First-principles data

We ran r²SCAN on Na3Pu3TeS8 in R-3m and found that its magnetic moment is 1.00 μB/atom.
When Pu2H2I3Br in P3m1, #156 is calculated with r2SCAN+rVV10, the magnetic moment is 0.00 μB/atom.
When URu3B2 in P6/mmm is calculated with r²SCAN, the magnetic moment is 0.22 μB/atom.
We ran r2SCAN+rVV10 on Rb3Ba2US6 in C2/m, #12 and found that its magnetic moment is 0.08 μB/atom.
We ran r²SCAN on Zr2N in R-3m, #166 and found that its magnetic moment is 0.00 μB/atom.
When RbRuTeO6 in P312, #149 is calculated with r²SCAN, the magnetic moment is 0.00 μB/atom.
We ran r²SCAN on ScTi3 in Pmm2, #25 and found that its magnetic moment is 0.00 μB/atom.
When CsNaTcCl6 in P-31c, #163 is calculated with r2SCAN+rVV10, the magnetic moment is 0.00 μB/atom.
When Sr5Cr3O12F in P2_1, #4 is calculated with r2SCAN+U, the magnetic moment is 0.14 μB/atom.
When NiRh4Ga3 in Pmmm is calculated with r²SCAN, the magnetic moment is 0.21 μB/atom.
We ran r²SCAN on Sr2CoGaN in P4/mmm, #123 and found that its magnetic moment is 0.00 μB/atom.
We ran r2SCAN+rVV10 on CaMnSb2 in P4/nmm and found that its magnetic moment is 0.00 μB/atom.
When MnHfTe4 in P2/m is calculated with r2SCAN+rVV10, the magnetic moment is 0.54 μB/atom.
When Ce2TaWN6 in P2_1/c, #14 is calculated with r²SCAN, the magnetic moment is 0.00 μB/atom.
We ran r²SCAN on MnGe4Se5 in I4, #79 and found that its magnetic moment is 0.00 μB/atom.
When GdAuSe2 in P-42_1m, #113 is calculated with r²SCAN, the magnetic moment is 0.00 μB/atom.
We ran r2SCAN+rVV10 on Cs3Y3NpSe8 in R-3m, #166 and found that its magnetic moment is 0.20 μB/atom.
We ran r²SCAN on Ba3Yb2O5Te in P4/mmm and found that its magnetic moment is 0.00 μB/atom.
When Ag3MnCl7 in Cm, #8 is calculated with r2SCAN+U+rVV10, the magnetic moment is 0.27 μB/atom.
When Gd2GePo in R-3m, #166 is calculated with r2SCAN+rVV10, the magnetic moment is 0.00 μB/atom.
We ran r²SCAN on Co3Ir5 in C2/c and found that its magnetic moment is 0.94 μB/atom.
We ran r2SCAN+U on La2CuSnO6 in P21/m and found that its magnetic moment is 0.00 μB/atom.
We ran r²SCAN on NbFeP2 in Pnma, #62 and found that its magnetic moment is 0.46 μB/atom.
We ran r²SCAN on Ti4IrZn3 in P4/mmm, #123 and found that its magnetic moment is 0.00 μB/atom.